BaMg<sub>2</sub>O<sub>3</sub> (space group P-3m1) | DFT-r2SCAN | bulk modulus: 116 GPa
Sr<sub>4</sub>FeIrO<sub>8</sub> (space group Cmmm) | DFT-r2SCAN | formation energy: -2.37 eV per atom